Simulation summary

PET-MAD-S 1.6+D3(BJ) (machine-learned potential) gives Al$_{2}$As$_{4}$Ga$_{4}$PSb (space group C2, #5) (biaxial ε$_{∥}$ = -2%, (001) plane) a volume of 22.5 Å³ per atom.